Computed values

Formula & Symmetry & System & Method & Remark & Result \\
\hline
rhombohedral O₆SbSr₂Y & R3̄ & - & DFT-r2SCAN & - & mh* (harmonic average over directions) 3.193 m_e \\
Pb5HgTe6 & C2/m & (010) surface, 6.8 Å film & DFT-r2SCAN & - & mean nearest-neighbour distance 3.089 Å; film thickness t from the outermost nuclear positions 4.267 Å; shortest nearest-neighbor distance 3.016 Å \\
tetragonal Cr₂TiV₅ & I4/mmm & - & HISS & - & electronic density of states near the Fermi level (within about 0.4 eV) 1.054 states/eV per atom \\
trigonal Co₅Fe₂Ni₃ & P3m1 & - & rMS-RPBEl & - & electronic density of states near the Fermi level (within about 0.4 eV) 0.951 states/eV per atom; spin polarization ratio near the Fermi energy -59.48 %; maximum local spin moment 2.506 μB \\
tetragonal AgHfZr & P4/nmm & - & DFT-PBEsol & - & frequency of the lowest Γ-point optical mode (negative values denote imaginary frequencies) 58.85 cm-1 \\
orthorhombic CoGeZr & Pnma & (0 0 1)-oriented surface, 3.6 Å slab & DFT-HSE06 & doubtful: it includes the strain energy of another functional's geometry & E_surf 2.35 J/m2 \\
Ba8Pt2Pd3 & C2/m & neutral Pt-on-Pd antisite (site 2 of 2), 26-atom cell, from the pure elements & r²SCAN+SOC & doubtful: it includes the strain energy of another functional's geometry & ΔEf -0.60 eV \\
monoclinic Ni₃PtSi₄ & P2₁/m & (0 1 0)-oriented surface, 8.5 Å slab & r²SCAN+rVV10 & - & electronic density of states near the Fermi level (within about 0.2 eV) 0.305 states/eV per atom \\
rhombohedral C₅Hf₆ & R3̄m & V_Hf⁰ defect (site 3 of 3), 33-atom simulation cell & HSE12s & - & electronic density of states near the Fermi level (within about 0.4 eV) 0.277 states/eV per atom \\
monoclinic Mg₃Ru₂Y₄ & P2/m & Mg_Ru⁰ defect, vs. pure elements, 36 atoms/cell & DFT-HSE06 & doubtful: it includes the strain energy of another functional's geometry & ΔEf 1.17 eV \\
tetragonal AuZnZr₂ & P4/mmm & (1 1 0)-oriented surface, 6.6 Å slab & DFT-r2SCAN & - & electron work function 3.85 eV \\
monoclinic Ca₃Ni₂Sn₄ & C2/m & Ga_Sn defect (9-fold site), 1/16 substitution & OFR2 & - & electronic density of states near the Fermi level (within about 0.4 eV) 0.517 states/eV per atom \\
cubic NTa₃Zn₂ & P4₁32 & P_N defect, 1/4 substitution & DFT-r2SCAN & - & substitutional energy 2.57 eV \\
tetragonal Ag₅Cu₂ & I4/mmm & - & PET-MAD-S 1.6 (machine-learned potential) & - & frequency of the lowest Γ-point optical mode (negative values denote imaginary frequencies) 52.87 cm-1 \\
monoclinic FHfS₂Tl & P2₁/m & (0 1 0)-oriented surface, 3.6 Å slab & DFT-r2SCAN & - & E_surf 0.39 J/m2 \\
tetragonal Ag₂MgS₄Sn & P4̄2m & Zn_Ag defect, 1/8 substitution & DFT-HSE06 & - & substitutional energy -0.23 eV \\
cubic InNiSb & F4̄3m & (1 1 0)-oriented surface, 6.6 Å slab & DFT-r2SCAN & - & E_surf 0.72 J/m2 \\
orthorhombic Pb₅Se₇Sn₂ & Immm & Sn_Se⁰ defect (site 4 of 4), 28-atom simulation cell & DFT-r2SCAN & doubtful: the moment doesn't fit the electron count, so bands are partly filled on this k-mesh & calculated electronic gap between occupied and empty levels 0.000 eV \\
cubic CoRh₂S₄ & Fd3̄m & As_S defect, 12.5% As doping & DFT (LDA) & - & electronic density of states near the Fermi level (within about 0.4 eV) 0.543 states/eV per atom \\
D022 NbAl3 & I4/mmm & Sn substituting for Al (site 2 of 2), 1 in 27 & DFT-PBEsol & - & substitutional energy 0.87 eV \\
rhombohedral NP₇Sn₄ & R3 & - & DFT-HSE06 & - & calculated electronic band gap 0.00 eV \\
tetragonal Al₂Cu₉Ga & P4/mmm & Pb_Al defect, 1/8 substitution & DFT-r2SCAN & - & electronic density of states near the Fermi level (within about 0.4 eV) 0.278 states/eV per atom \\
hexagonal B₂CeCo₃ & P6/mmm & Co_B⁰ defect, 36-atom simulation cell & N12 & - & electronic density of states near the Fermi level (within about 0.4 eV) 0.967 states/eV per atom \\
triclinic Cs₂Hg₃I₈ & P1 & Sr_Cs defect, 1/4 substitution & DFT-r2SCAN & doubtful & substitutional energy -0.33 eV \\